Simulation summary

Crystal  Case  Method  Remark  Total energy with respect to the polar structure [meV per 8-atom cell]
monolayer of NbOI2-structured NbOFCl with its F above and its Cl below  row-alternating antipolar phase, in-plane cell taken from the polar form  r2SCAN+rVV10  not checked against measurements  -2.5